First-principles data

With r2SCAN, we obtain for ThPt2Si2 in P4/nmm (-2% biaxial strain in the (001) plane) a strain perpendicular to the (001) plane of 2.303 %.